Computed values

[DFT-r2SCAN] Cu2ZnGa2Te5 (C2): ρ = 5.84 g/cm³, energy relative to competing phases = 12 meV atom⁻¹, atomization energy per atom = 3.01 eV atom⁻¹
[DFT-r2SCAN] Ho2Mg (Cmcm): ρ = 6.93 g/cm³, electronic density of states at the Fermi level N(E_F) = 0.96 per eV per atom